[DFT-LDA] AgSn₂Te₃ in Immm: formation energy per atom = -0.17 eV per atom
[HSE06 hybrid DFT] PbSe₂ in Pa3̄: volume per atom = 31.6 Å^3/atom
[PET-MAD-S 1.6 (machine-learned potential)] Ti8CN in Fm-3m: bulk elastic modulus = 158 GPa
[RPA@r²SCAN] SrNiZnGa in R3m: formation energy per atom = -0.30 eV per atom
[DFT (PBEsol)] HfTa₂W₃ in Cmm2, cell parameters taken from TiTa₂W₃: ρ(300 K) = 22.8 μΩ·cm
[HSE06 hybrid DFT] B1 InN, +1.5% [110] uniaxial strain: theoretical minimum vertical band gap = 1.749 eV, E(ε) − E(0) = 2.468 meV atom⁻¹, uniaxial stress σ (positive in tension) = 4.171 GPa [experiment: unstrained InN (wurtzite, P63mc): band gap 0.67 eV (300 K)]
[r2SCAN meta-GGA] LiYRhP in F4̄3m: volume per atom = 15.5 Å^3/atom
[DFT (PBEsol)] MgSc₃Cu₂ in P4/mmm: frequency of the lowest Γ-point optical mode (negative values denote imaginary frequencies) = 90.54 cm⁻¹, phonon-limited basal-plane resistivity at 300 K = 30.40 μΩ·cm, c-axis electron-phonon resistivity at 300 K = 44.90 μΩ·cm, electron-phonon mass enhancement parameter λ = 0.405, 300 K electron mean free path = 4.709 nm